Calculated properties

PBE+D3(BJ) predicts that Sb2Se3 (Pnma, #62) has a hole effective mass m_h* harmonically averaged over directions of 0.421 m0.